Simulation summary

Crystal & Space group & System & Functional & Remark & Result \\
\hline
the product complex of the gas-phase protolysis Rh(CH2CHCH2)3 + PH3 → Rh(CH2CHCH2)2(PH2) + CH3CHCH2 & - & singlet & ωB97X-D3(BJ) & - & rhodium–carbon distance for the bond that the reaction cleaves 2.22 Å; Mayer bond order of the Rh–C bond broken in the reaction 1.01; hydrogen–phosphorus distance for the bond that the reaction cleaves 4.23 Å; Mayer bond order of the H–P bond broken in the reaction 0.00; rhodium–phosphorus distance for the bond that the reaction forms 2.36 Å; MBO of the Rh–P bond that forms in the reaction 0.90 \\
an antiparallel bilayer of CdI2-type ZnBr2 on ZrS2 in AbC AcB stacking & - & sites lettered from the bottom, anions in capitals, strained to a common lattice & rev-vdW-DF2 & not checked against measurements; sensitive to the choice of valence shells & vertical distance between the nearest atomic planes of adjacent layers 3.095 Å \\
the aqueous cleavage of the Si-O bond of Si(OSi(OH)3)2F-OSi(OH)3 (a cluster model of SiO2) by water (helped by H3PO4) & - & 3 further explicit waters, etchant at 1 mol/L, associative path & LC-ωPBE-D3(BJ)/SMD//B3LYP-D4 & this method missed its lab check & ΔG(separated reactants → product complex) at 25 °C 33.3 kJ/mol \\
amorphous In2O3 (a-In2O3) & - & In atom (bonded to 5 O; to 6 O without the defect; 3.84 Å from the defect) at interstitial H (charge +1; as a hydroxyl; nearest metals In at 2.4 Å, In at 2.4 Å, In at 2.5 Å, In at 2.7 Å and In at 3.5 Å) & LAK on r2SCAN geometries & such values missed their lab check, which had only other elements; a learned potential made the glass; the structure isn't a minimum in HSE06 & QCC C_Q for In-115 160 MHz \\
alpha-quartz SiO2 & P3221, no. 154 & V_Si-P_Si, spin state with total moment 1 μB for defect charge 0 and 0 μB for defect charge -1, metastable form of the defect at charge -1 & DFT-HSE06 & such values missed their lab check & E_rel (q = 0, from the q = -1 geometry) 2.03 eV; E_rel (q = -1, from the q = 0 geometry) 2.36 eV \\
freestanding corundum-type Ga2O3 (α phase, R-3c) nanosheet with (10-10) faces and a thickness of 3 cation layers & - & indices based on a 5.0 × 5.0 × 13.4 Å unit cell, bare surfaces & r2SCAN+rVV10 & not checked against measurements; the film left that phase as it relaxed, and what it became depends on the search & average bond length d_avg of O coordinated to 2 metal atoms at the surface with higher E_vac 1.79 Å; mean net atomic charge from Bader analysis for oxygen bonded to 2 cations at the surface with the higher vacuum energy level -1.22 e; average bond length d_avg of O coordinated to 3 metal atoms at the surface with higher E_vac 1.95 Å; mean net atomic charge from Bader analysis for oxygen bonded to 3 cations at the surface with the higher vacuum energy level -1.25 e \\
amorphous In-Ga-Zn oxide (In:Ga:Zn = 3:2:1) & - & O atom (neighbours Zn at 1.99 Å (which has 4 O), In at 2.07 Å (6 O), In at 2.11 Å (6 O), In at 2.61 Å (5 O); 2.44 Å from the defect) at interstitial H (charge -1; as H on metal; nearest metals In at 1.8 Å, In at 1.9 Å, Zn at 3.0 Å, In at 3.2 Å and Ga at 3.2 Å) & HSE06 on r2SCAN geometries & such values missed their lab check; a learned potential made the glass; usually not the lowest form at this charge; includes a lasting rearrangement of the glass & oxygen-17 quadrupolar coupling C_Q -3.77 MHz; EFG asymmetry parameter η 0.75 \\
the reactant complex of the gas-phase protolysis RhCl3 + CH3C(O)OH → Rh(CH3C(O)O)Cl2 + HCl & - & singlet & r2SCAN-D4//ωB97X-D3(BJ) & not checked against measurements; a ground state's spin is unsure & relative enthalpy at 298 K (vs. separated reactants) -120.5 kJ/mol \\